crystal  symmetry  case  theory  remark  result
RbGeSbBr6 (11-20)  P312, #149  10.8 Å thick layer  PBEsol  -  mean nearest-neighbour distance 2.740 Å; slab thickness between the outermost nuclei 9.815 Å; shortest interatomic distance 2.468 Å
Sc6InAlN8  P-42m, #111  neutral V_Sc (site 2 of 3), 32-atom host supercell  PBEsol  doubtful: two programs disagree under PBEsol  calculated largest gap near EF 1.221 eV
SnPd7Te8  Cm  far pair  PBEsol  doubtful  binding energy Eb of the defect pair (negative for attraction) 0.197 eV
Ta10W  C2/m, #12  -  PET-MAD-S 1.6 (machine-learned potential)  -  enthalpy of formation -0.02 eV per atom
CdZn5Se3Te3  Cm, #8  Au_Zn (site 3 of 5), substituted fraction x = 1/15  HSE06  doubtful: it includes the strain energy of another functional's geometry  substitution energy 2.44 eV
Cu2GeS3  Imm2  Mo substituting for Cu, 1 in 10  PBEsol  -  DOS within ~0.4 eV of EF 0.215 states/eV per atom
ordered Zr2Ga0.5Al0.5  P4/mcc, #124  neutral V_Al, 24-atom host supercell  HSE06  -  DOS within ~0.4 eV of EF 0.772 states/eV per atom
LaScPd6  P4/mmm, #123  neutral V_Pd (next to 8 Pd and 4 Sc), 32-atom cell, chemical potentials of the pure elements  PBEsol  -  defect formation energy 1.99 eV
K2NiF4-type Ca2SiO4  I4/mmm, #139  H_O (next to 2 Si), substituted fraction x = 1/20  MACE-MPA-0 (machine-learned potential)  -  substitution energy 5.70 eV
Mn3Zn2Ga2 (100)  C2/m, #12  4.5 Å thick layer  HSE06  doubtful  E_vac − EF 4.14 eV
Cs2IrOCl5 (001)  Cmcm, #63  17.3 Å thick layer  r2SCAN+D3(BJ)  -  largest on-site spin moment 0.834 Bohr magnetons
Ir2Ni  Pnma, #62  neutral V_Ni, Ir-rich environment, 24 atoms per supercell  r2SCAN+SOC  doubtful: it includes the strain energy of another functional's geometry  defect formation energy 1.75 eV